We ran HSE06 on a (100)-cut slab of AlPt2MgCa (around 10 Å in thickness) and found that its calculated electronic band gap is 0.0 eV.